Computed values

When a surface O atom (bonded to H and Si, and to Hf of the adsorbate; donating an H bond to O; 0.2 Å above the adsorbate-free surface's top heavy atom) beside intact adsorbed Hf(NMe2)4 on Si0.5Ge0.5(100) passivated with OH on the Si end and H on the Ge end of every dimer, switching sides from one dimer to the next in the row (coverage 0.82 × 10¹⁴ cm⁻²) is calculated with PBEsol ΔSCF on r2SCAN+rVV10 geometries (remark: its lab check passed, but had no case like this; one random arrangement of the alloy; at best metastable, as a reacted form is lower), the core-level O 1s binding energy (from the vacuum level of the adsorbate-free surface, calibrated to one measured line) is 536.33 eV. When a surface O atom (bonded to H and 3 Y; donating an H bond to O; 0.6 Å below the adsorbate-free surface's top heavy atom) beside reacted EtOH (split into C2H5O (on Y) and H (on O)) on hydroxylated bixbyite Y2O3(111), with 3.1 bridging OH per nm² (coverage 0.52 per nm²) is calculated with PBEsol ΔSCF on r2SCAN+rVV10 geometries (remark: its lab check passed, but had no case like this; other products may be lower), the core-level O 1s binding energy (from the vacuum level of the adsorbate-free surface, calibrated to one measured line) is 535.27 eV and the core-level O 1s binding-energy shift (relative to the substrate's own line) is 2.12 eV. When an O atom (in C2H3O2; bonded to C, and to Ti of the surface; one of 2 alike) of reacted acetic acid (split into C2H3O2 (on Ti) and H (on O)) on bare TiO2 rutile (110) surface (coverage 0.87 × 10¹⁴ cm⁻²) is calculated with PBEsol ΔSCF on r2SCAN+rVV10 geometries (remark: other products may be lower), the core-level O 1s binding energy (from the vacuum level of the adsorbate-free surface, calibrated to one measured line) is 537.86 eV and the core-level O 1s binding-energy shift (relative to the substrate's own line) is 1.74 eV. When an O atom (bonded to H and C; donating an H bond to N) of intact adsorbed hexafluoroacetylacetone (enol) on clean GaN(10-10) (coverage 1.01 × 10¹⁴ cm⁻²) is calculated with HSE06 ΔSCF on r2SCAN+rVV10 geometries (remark: its lab check passed, but had no case like this; at best metastable, as a reacted form is lower), the core-level O 1s binding energy (from the vacuum level of the adsorbate-free surface, calibrated to one measured line) is 536.45 eV. We ran PBEsol ΔSCF on r2SCAN+rVV10 geometries on a surface O atom (bonded to H and 3 Hf; donating an H bond to O; 1.4 Å below the adsorbate-free surface's top heavy atom) beside reacted hexafluoroacetylacetone (enol) (split into C5HF6O2 (on Hf) and H (on O)) on hydroxylated m-HfO2(-111) with 2.3 terminal OH, 2.3 bridging OH and 2.3 H2O per nm² (coverage 0.76 × 10¹⁴ cm⁻²) (remark: its lab check passed, but had no case like this; other products may be lower) and found that its core-level O 1s binding energy (from the vacuum level of the adsorbate-free surface, calibrated to one measured line) is 536.37 eV and its core-level O 1s binding-energy shift (relative to the substrate's own line) is 1.49 eV. We ran HSE06 ΔSCF on r2SCAN+rVV10 geometries on an O atom (bonded to H and C) of intact adsorbed HCOOH on clean In0.5Ga0.5As(110) (coverage 0.69 × 10¹⁴ cm⁻²) (remark: its lab check passed, but had no case like this; the alloy is an ordered stand-in; less sure, as electrons probably drifted into a level that the hole pulls down) and found that its core-level O 1s binding energy (from the vacuum level of the adsorbate-free surface, calibrated to one measured line) is 539.02 eV. We ran r2SCAN ΔSCF on r2SCAN+rVV10 geometries on an O atom (in C3H9O4Si; bonded to C and Si; accepting an H bond from O) of the adsorbed product of the step O-SiHMe(OEt)* + O3 → O-SiH(OEt)(OOOMe)* (earlier: SiHMe(OEt)2 binds at O-H and loses OEt as EtOH) on α-cristobalite SiO2(101) surface with 4.9 single silanol groups per nm² (coverage 0.61 × 10¹⁴ cm⁻²) (remark: its lab check passed, but had no case like this; the product may have lower forms) and found that its core-level O 1s binding energy (from the vacuum level of the adsorbate-free surface, calibrated to one measured line) is 538.15 eV, its core-level O 1s binding-energy shift (relative to the substrate's own line) is 0.17 eV, its initial-state part of the O 1s shift (relative to the substrate's own line) is 0.28 eV and its final-state (screening) part of the O 1s shift (relative to the substrate's own line) is -0.11 eV. When a surface O atom (bonded to 4 La; 1.0 Å below the adsorbate-free surface's top heavy atom) beside reacted Si2H6 (split into SiH3 (on O) and SiH3 (on La)) on adsorbate-free hexagonal La2O3(0001) (coverage 0.83 × 10¹⁴ cm⁻²) is calculated with r2SCAN ΔSCF on r2SCAN+rVV10 geometries (remark: its lab check passed, but had no case like this; other products may be lower; a little less sure, as it converged slowly), the core-level O 1s binding energy (from the vacuum level of the adsorbate-free surface, calibrated to one measured line) is 532.93 eV. We ran r2SCAN ΔSCF on r2SCAN+rVV10 geometries on a surface O atom (bonded to H and 2 Al, and to Hf of the adsorbate; donating 2 H bonds to O; level with the adsorbate-free surface's top heavy atom) beside the adsorbed product of the step O-H* + HfI4 → O-HfI3* + HI on hydroxylated α-Al2O3(0001), with 15.3 bridging OH per nm² (coverage 0.73 per nm²) (remark: its lab check passed, but had no case like this; the product may have lower forms) and found that its core-level O 1s binding energy (from the vacuum level of the adsorbate-free surface, calibrated to one measured line) is 536.29 eV, its core-level O 1s binding-energy shift (relative to the substrate's own line) is 2.05 eV, its initial-state part of the O 1s shift (relative to the substrate's own line) is 1.86 eV and its final-state (screening) part of the O 1s shift (relative to the substrate's own line) is 0.19 eV. When a surface O atom (bonded to 3 Zr, and to Si of the adsorbate; 0.1 Å below the adsorbate-free surface's top heavy atom) beside intact adsorbed SiH2I2 on clean (-111)-oriented monoclinic ZrO2 surface (coverage 0.75 × 10¹⁴ cm⁻²) is calculated with HSE06 ΔSCF on r2SCAN+rVV10 geometries (remark: its lab check passed, but had no case like this; partly dissociated, with a bond stretched by over 18%; at best metastable, as a reacted form is lower), the core-level O 1s binding energy (from the vacuum level of the adsorbate-free surface, calibrated to one measured line) is 536.54 eV and the core-level O 1s binding-energy shift (relative to the substrate's own line) is 1.36 eV. When an O atom (bonded to C; O-C 1.14 Å) of intact adsorbed Ni(CO)4 on bare (010) surface of NiSi (space group Pnma, b < a and b < c) (coverage 0.89 × 10¹⁴ cm⁻²) is calculated with r2SCAN ΔSCF on r2SCAN+rVV10 geometries (remark: its lab check passed, but had no case like this; the thin slab distorts; the surface is metastable, as it has a lower form; partly dissociated, with a bond stretched by over 18%; at best metastable, as a reacted form is lower; a charge-transfer final state, so the main line may lie higher), the core-level O 1s binding energy (from the Fermi level, calibrated to one measured line) is 533.22 eV. When a surface O atom (bonded to 2 Ta, and to Hf of the adsorbate; 1.9 Å below the adsorbate-free surface's top heavy atom) beside reacted Hf(NMe2)4 (turned into C8H26HfN4 (with H2 from the slab, on O)) on amorphous Ta2O5 with 4.7 OH per nm² (coverage 0.79 per nm²) is calculated with PBEsol ΔSCF on r2SCAN+rVV10 geometries (remark: its lab check passed, but had no case like this; one small patch, and a learned potential made the glass; the surface is metastable, as it has a lower form; other products may be lower), the core-level O 1s binding energy (from the vacuum level of the adsorbate-free surface, calibrated to one measured line) is 535.30 eV and the core-level O 1s binding-energy shift (relative to the substrate's own line) is -0.05 eV. When an O atom (bonded to 2 Hf at 2.10 to 2.11 Å and 2 Mo at 2.12 to 2.18 Å; 2.6 Å from the defect's centre; 1.7 Å into the monoclinic HfO2(010) from the electrode's outer plane) at interstitial O (1.5 Å outside the electrode's outer plane) in a stack of monoclinic HfO2(010) between Mo(110) electrodes with 5.6 more O per nm² is calculated with LAK ΔSCF on r2SCAN geometries (remark: atoms' shifts narrowly missed their lab check; one small model of the interface; the oxide's binding energies are probably too high), the core-level O 1s binding energy (from the Fermi level, calibrated to one measured line) is 530.44 eV. When a surface O atom (bonded to Ga, and to Sn of the adsorbate; 0.7 Å above the adsorbate-free surface's top heavy atom) beside the adsorbed product of the step O-H* + O-Sn(NMe2)3* → (O)2Sn(NMe2)2* + HNMe2 (earlier: Sn(NMe2)4 binds at O-H and loses NMe2 as HNMe2) on amorphous InGaZnO4 surface with OH at an areal density of 6.9 nm⁻² (coverage 0.86 × 10¹⁴ cm⁻²) is calculated with r2SCAN ΔSCF on r2SCAN+rVV10 geometries (remark: its lab check passed, but had no case like this; one small patch, and a learned potential made the glass; the surface is metastable, as it has a lower form; the product may have lower forms), the core-level O 1s binding energy (from the vacuum level of the adsorbate-free surface, calibrated to one measured line) is 534.64 eV, the core-level O 1s binding-energy shift (relative to the substrate's own line) is 0.09 eV, the initial-state part of the O 1s shift (relative to the substrate's own line) is -0.22 eV and the final-state (screening) part of the O 1s shift (relative to the substrate's own line) is 0.31 eV. When a surface O atom (bonded to 2 Zn, and to Ta of the adsorbate; 1.4 Å below the adsorbate-free surface's top heavy atom) beside reacted TaCl5 (split into Cl4Ta (on F, O and Zn) and Cl (on Zn)) on fluorinated wurtzite ZnO(10-10), with 11.9 F per nm² (coverage 0.75 per nm²) is calculated with r2SCAN ΔSCF on r2SCAN+rVV10 geometries (remark: its lab check passed, but had no case like this; the surface is metastable, as it has a lower form; other products may be lower), the core-level O 1s binding energy (from the vacuum level of the adsorbate-free surface, calibrated to one measured line) is 538.30 eV, the core-level O 1s binding-energy shift (relative to the substrate's own line) is 1.13 eV, the initial-state part of the O 1s shift (relative to the substrate's own line) is 1.06 eV and the final-state (screening) part of the O 1s shift (relative to the substrate's own line) is 0.07 eV. When an O atom (in C5H7O2; bonded to C, and to 2 Rh of the surface) of the adsorbed product of the step Cu(acac)2 → Cu(acac)* + acac* on bare Rh(111) (coverage 1.01 per nm²) is calculated with RPBE ΔSCF on r2SCAN+rVV10 geometries (remark: its lab check passed, but had no case like this; the product may have lower forms), the core-level O 1s binding energy (from the Fermi level, calibrated to one measured line) is 530.48 eV.